Calculated properties

- ZrTiPd (space group P4/mmm): PET-OMat-S (machine-learned potential) volume 18.2 Å³ per atom
- (100) Ir2LaGeSi surface (space group #107), 8.3 Å film: DFT-r2SCAN work function 4.05 eV
- (11-20) TiHfN surface (space group #156), 15.5 Å film: DFT-r2SCAN mean distance to the nearest neighbour 2.104 Å, distance between the film's outermost nuclei 14.10 Å, shortest distance between two atoms 1.939 Å
- AlAuMgCa (space group #12): PET-MAD-S 1.6 (machine-learned potential) volume 22.1 Å³ per atom
- CoBa2B2O6 (space group #12): DFT-HSE06 (remark: not the ground state) largest spin moment on one atom 2.721 μB
- (100) Ga2Ti2Hf surface (space group #127), 14.4 Å film: rev-vdW-DF2 density of states within about 0.2 eV of the Fermi level 1.175 states/eV per atom
- WNb6C2N5 (space group #1), neutral N-on-C antisite (next to 6 Nb), 28-atom cell: BEEF-vdW density of states within about 0.4 eV of the Fermi level 0.253 states/eV per atom
- In3AgTi4 (space group #69), substitutional Cd impurity at the In site (next to 4 Ag and 8 Ti), 1 in 12: DFT-r2SCAN lattice constant a 5.875 Å, lattice constant b 5.877 Å, lattice constant c 17.02 Å, mean distance from the doped site to its 12 nearest neighbours 2.947 Å, change in volume per atom -0.200 %
- Zr5Al2Sb (space group Fmmm), Bi substituting for Sb, 1 in 4: MACE-MPA-0 (machine-learned potential) substitution energy 0.86 eV
- Ga2In2SSe3 (space group #6): rev-vdW-DF2 volume 26.5 Å³ per atom
- LaZnAsN (space group P63mc), neutral N vacancy, 32-atom cell: WC density of states within about 0.4 eV of the Fermi level 0.612 states/eV per atom
- In3As2Sb (space group P-3m1), neutral In-on-As antisite, 24-atom cell, from the pure elements: PET-OMat-S (machine-learned potential) defect formation energy 0.36 eV